DFT results

We ran DFT (PBEsol) on Ge substituting for Ga (site 4 of 6) in Ga6N3As2Sb [Cm] (1 in 18) and found that its cell parameter a is 11.93 Å, its lattice parameter b is 3.610 Å, its c lattice constant is 10.51 Å, its average distance from the impurity site to the 2 nearest atoms is 2.361 Å and its change in average atomic volume is 0.547 %.
We ran hybrid DFT (HSE06) on a Pd-for-Si substitution (Pd_Si) in In2Si2O7 [Fd-3m] (1 in 8) and found that its cell parameter a is 9.481 Å, its average distance from the impurity site to the 6 nearest atoms is 1.957 Å and its change in average atomic volume is 2.200 %.
We ran r²SCAN+D3(BJ) on a nanosheet of tin selenide Sn2Se3 [P-3m1] (1 layer) and found that its average nearest-neighbour interatomic distance is 2.772 Å, its thickness between the outermost atoms is 6.538 Å and its cell parameter a is 3.990 Å.
When a neutral W vacancy in W3Mo3Al2 [R32] (32-atom cell) is calculated with rev-vdW-DF2, the N(E) within ~0.4 eV of E_F is 0.533 states/eV per atom.
When a Ta-for-Sc substitution (Ta_Sc) in Sc2Fe3Al intermetallic [P6_3/mmc] (1 in 12) is calculated with DFT (PBEsol), the substitutional energy is 0.06 eV.
We ran DFT (r2SCAN) on S substituting for C in TiNb3CN3 [Pm-3m] (1 in 4) and found that its cell parameter a is 4.447 Å, its average distance from the impurity site to the 6 nearest atoms is 2.460 Å and its change in average atomic volume is 3.768 %.
We ran DFT (PBEsol) on ordered Ba1.5Ca0.5AuO2Cl [Pm] and found that its electron band mass is 0.66 mₑ.
When the (101) face of Ni5Cu intermetallic [P4/mmm] (9.6 Å film) is calculated with DFT (PBEsol), the average nearest-neighbour interatomic distance is 2.392 Å, the film thickness (nucleus to nucleus) is 8.521 Å and the minimum nearest-neighbour distance is 2.328 Å.
We ran DFT (PBEsol) on the (11-20) surface of SrInAlGe2 [P3m1] (8.7 Å film) and found that its γ_surf is 0.70 J/m².
When the iridium indium bismuth oxide IrIn2BiO8 [Cmmm] is calculated with DFT (r2SCAN) (remark: not the ground state), the enthalpy of formation is -1.28 eV/atom.
We ran hybrid DFT (HSE06) on the (11-20) face of francium chromium selenide FrCrSe2 [R3m] (7.7 Å film) and found that its theoretical VBM–CBM gap is 0.96 eV.
We ran DFT (r2SCAN) on a neutral C vacancy in Ta2AlC [R3m] (28-atom cell) and found that its N(E) within ~0.4 eV of E_F is 0.317 states/eV per atom.